Calculated properties

Formula	Functional	Height h of Mo above the top atoms of the bare surface [Å]	Mo off-centering distance [Å]	d$_{min}$(Mo–Ni) [Å]	d$_{min}$(Mo–Al) [Å]	Partial charge on Mo from Bader analysis [e]	Maximum host-atom displacement Δr$_{max}$ [Å]
Mo substituting for one Al atom in the outermost atomic layer of Al-terminated NiAl(100)	rev-vdW-DF2	0.22	0.22	2.63	2.74	-0.16	0.17